NiHoO3 in No. 62 | r2SCAN+U | minimum nickel–oxygen bond distance d_min 1.92 angstrom | minimum holmium–oxygen bond distance d_min 2.23 angstrom
CoLaGeSi2 in No. 107 | r²SCAN | minimum cobalt–silicon bond distance d_min 2.28 angstrom | minimum cobalt–germanium bond distance d_min 2.35 angstrom | minimum lanthanum–germanium bond distance d_min 3.06 angstrom
Al2Fe9Ta in No. 123 | r²SCAN | minimum iron–aluminum bond distance d_min 2.54 angstrom | shortest Fe–Fe bond length 2.54 angstrom | minimum tantalum–iron bond distance d_min 2.54 angstrom
Pt6Y2Ge in No. 164 | r²SCAN | minimum platinum–germanium bond distance d_min 2.47 angstrom | minimum yttrium–platinum bond distance d_min 2.95 angstrom
CuSrBaTe3 in No. 63 | r2SCAN+rVV10 | minimum copper–tellurium bond distance d_min 2.63 angstrom | minimum strontium–tellurium bond distance d_min 3.21 angstrom | minimum barium–tellurium bond distance d_min 3.46 angstrom
Zn2LaGe2 in No. 139 | r²SCAN | shortest Zn–Zn bond length 2.42 angstrom | minimum zinc–germanium bond distance d_min 2.58 angstrom | minimum lanthanum–germanium bond distance d_min 3.35 angstrom
YbLiCs2At6 in No. 225 | r2SCAN+rVV10 | minimum lithium–astatine bond distance d_min 2.99 angstrom | minimum ytterbium–astatine bond distance d_min 3.08 angstrom | minimum cesium–astatine bond distance d_min 4.30 angstrom
Pt4YCa2Ge3 in No. 115 | r²SCAN | minimum platinum–germanium bond distance d_min 2.41 angstrom | minimum yttrium–platinum bond distance d_min 2.77 angstrom | minimum calcium–germanium bond distance d_min 3.24 angstrom
ordered Ba3As0.5P1.5 in No. 146 | r2SCAN+rVV10 | minimum barium–phosphorus bond distance d_min 3.17 angstrom | minimum barium–arsenic bond distance d_min 3.23 angstrom
ordered Mg0.5Zn0.5Ag in No. 119 | r²SCAN | minimum silver–zinc bond distance d_min 2.79 angstrom | minimum magnesium–silver bond distance d_min 2.79 angstrom
Rh4TbB4 in No. 137 | r²SCAN | shortest B–B bond length 1.80 angstrom | minimum rhodium–boron bond distance d_min 2.19 angstrom | minimum terbium–rhodium bond distance d_min 2.95 angstrom
InAg2SiTe4 in No. 42 | r2SCAN+rVV10 | minimum silicon–tellurium bond distance d_min 2.54 angstrom | minimum silver–tellurium bond distance d_min 2.76 angstrom | minimum indium–tellurium bond distance d_min 2.93 angstrom